| Compound | System | Theory | Ge-Cl internuclear distance across the new bond in the optimized product structure [Å] |
|---|---|---|---|
| H-covered Ge(100)-(2×1) at 1 ML (one H per dimer atom) | reaction Ge-H* + Si2Cl6 → Ge-Cl* + SiH(SiCl3)Cl2 (ligand's swap with surface hydrogen; SiCl3 = trichlorosilyl), 1.28 nm² cell | r²SCAN+rVV10 | 2.19 |